Computed values

Within r2SCAN, Hf substituting for Zr in C15 ZrV2 [Fd-3m] (1 in 8) is found to have an a-axis length of 7.333 Å, a mean dopant–neighbour distance over the 16 closest atoms of 3.047 Å and a relative variation of the volume per atom of -0.174 %. A neutral Vac_{C} center in trigonal TiMoC [P3m1] (27-atom cell) was studied in PBE, where its mean density of states in a window of roughly ±0.4 eV centred on E_F equals 0.667 states/eV per atom. SnGeSi2O8 [P1] was studied in SevenNet-l3i5 (machine-learned potential), where its transverse acoustic velocity v_T in polycrystalline form equals 2.285 km/s and its θ_D from the mean sound velocity equals 276.2 K. The (10-10) facet of hexagonal MnNbC2 [P63/mmc] (4.9 Å film) was studied in PBEsol (remark: doubtful), where its work function Φ equals 4.7 eV. Within PBE, monoclinic Ba5Sr3Zn4S12 [Pm] is found to have a density of 4.217 g/cm3, an average nearest-neighbor distance of 2.616 Å, an a-axis length of 8.790 Å, a b lattice parameter of 4.202 Å, a unit cell dimension c of 17.01 Å and a β (conventional cell) of 90.31 deg. Within revPBE, a Co_{Pt} center in half-Heusler TiPtGe (1 in 8) is found to have a theoretical largest gap near E_F of 0.863 eV and a theoretical energy gap between occupied and unoccupied states of 0.000 eV. Within PBEsol, a neutral H_{i} center in rhombohedral SnSi7 [R3m] (32-atom cell, Sn-rich) is found to have a defect formation energy of 1.1 eV. Within r2SCAN, Au substituting for Bi in MgBi [P-6m2] (under +1% of biaxial strain in the (0001) plane, 1 in 18) is found to have a mean density of states in a window of roughly ±0.4 eV centred on E_F of 0.475 states/eV per atom.